Computed values

Calculations on NaLiAl2S4 (P3m1) (1 + 1 superlattice) with SevenNet-l3i5 (machine-learned potential) yield a GH of 14.19 GPa, a modulus of elasticity (Hill average) of 37.55 GPa, a second-order elastic constant C11 of 65.77 GPa, a second-order elastic constant C12 of 33.67 GPa, a second-order elastic constant C13 of 17.54 GPa and a second-order elastic constant C33 of 54.62 GPa.
Calculations on an isolated sheet of GaSe (gallium monoselenide) (bilayer, one layer rotated by 180°, Se directly above Ga) with rev-vdW-DF2 yield an electron affinity (EA) of 4.30 eV.